GeSiC in P3m1, #156, (11-20) surface plane, 5.0 Å thin film by PET-OMAD-S (machine-learned potential) -> specific surface energy 1.10 J m-2